Computed values

Task: estimate the PET-OMat-S (machine-learned potential) result for BiMn4Pt4Sb3 (space group P-43m, cubic).
Answer: E_form -0.3 eV/atom

Q: What does PET-OMat-S (machine-learned potential) give for cadmium(II) telluride (space group R3m, rhombohedral)?
A: The E_form is -0.5 eV/atom.
Measurements on CdTe (F-43m) find a formation enthalpy of -99.6 kJ/mol (298 K).